According to r2SCAN, a Zn atom (bonded to 4 O; 3.08 Å from the defect) at an O vacancy (charge 0; the missing O was bonded to 1 In and 3 Zn; nearest metals Zn at 1.4 Å, Zn at 1.8 Å, In at 2.0 Å, Zn at 2.5 Å and Zn at 3.1 Å) in In-Zn-O in the amorphous phase (In:Zn at. ratio 1:3) (remark: such values missed their lab check; a learned potential made the glass; the structure isn't a minimum in HSE06) has a zinc-67 quadrupolar coupling C_Q of 14.2 MHz and a ηQ of 0.80.
At the RPBE//rev-vdW-DF2 level, the formation of adsorbed 1,3-cyclohexadiene and O* from cyclo[CH(O)CHCH2CH2CHCH]* on Ir(211) (chd: 1,3-cyclohexadiene) (remark: not checked against measurements) shows a ΔE of reaction with adsorbates at infinite separation of -1.63 eV.
At the rev-vdW-DF2 level, the dissociation of adsorbed CH2NH into adsorbed CH2N and adsorbed H on the Si-terminated (021) surface of C49-TiSi2 (indexed with a < c < b) (remark: this method missed its lab check; the surface itself rearranges) shows an intrinsic activation energy of the surface step, from the adsorbed reactant of 0.85 eV.
According to r²SCAN+rVV10, the reaction O-H* + HfCl4 → O-HfCl3* + HCl at a full inhibitor layer of methanesulfonic acid (bound by MeSO3H + OH* → CH3SO3* + H2O; 3.4 per nm²) on amorphous SiO2 with 4.1 OH per nm² (1.45 nm² cell) (remark: not checked against measurements; one patch of a glass that a learned potential made; the slab has a lower form) has an ETS relative to the separated reactants of 0.42 eV, an ETS − EIS, with the adsorbed state as initial state (IS) of 1.75 eV, a ΔETS, inhibited minus uninhibited surface, each at its best site of 1.15 eV, a reaction energy before product desorption, relative to the separated reactants of 0.34 eV and a ΔE_rxn (separated reactants → separated products) of -0.19 eV.